{"formula": "BSe", "sg": "R3m", "xc": "MACE-MPA-0+D3(BJ) (machine-learned potential)", "remark": "doubtful: it relaxed to a cell whose proportions differ from the given one's by over 8%", "formation energy [eV/atom]": -0.2}
{"formula": "CaAgO2", "sg": "C2/m", "xc": "hybrid DFT (HSE06)", "formation energy [eV/atom]": -1.5}
{"formula": "Ba4SnS5", "sg": "I4/m", "xc": "vdW-DF2", "formation energy [eV/atom]": -2.2}
{"formula": "Ag2ZnSnS4", "sg": "Pmc21", "xc": "DFT (LDA)", "remark": "doubtful: it includes the strain energy of another functional's geometry", "formation energy [eV/atom]": -0.4}
{"formula": "LaIr2Ge", "sg": "I4_1/amd", "xc": "DFT (PBEsol)", "formation energy [eV/atom]": -0.8}
{"formula": "Ag2B2SSe3", "sg": "C2", "xc": "DFT (PBEsol)", "formation energy [eV/atom]": -0.1}
{"formula": "Al2GaB3N6", "sg": "P31m", "xc": "PET-MAD-S 1.6 (machine-learned potential)", "formation energy [eV/atom]": -0.9}
{"formula": "WSnS4", "sg": "C2/m", "case": "sheet, 1 layer", "xc": "r²SCAN+rVV10", "remark": "doubtful: it includes the strain energy of another functional's geometry", "formation energy [eV/atom]": -0.4}
{"formula": "β-BiFeO3", "sg": "Pnma", "xc": "r²SCAN+rVV10", "remark": "not the ground state", "formation energy [eV/atom]": -1.5}
{"formula": "IrRhNi2Al4", "sg": "P4/mmm", "xc": "PET-OMat-S (machine-learned potential)", "formation energy [eV/atom]": -0.8}
{"formula": "RbSrSb", "sg": "P4/nmm", "xc": "hybrid DFT (HSE06)", "formation energy [eV/atom]": -0.9}
{"formula": "enargite-type Cu3PS4", "xc": "hybrid DFT (HSE06)", "formation energy [eV/atom]": -0.4}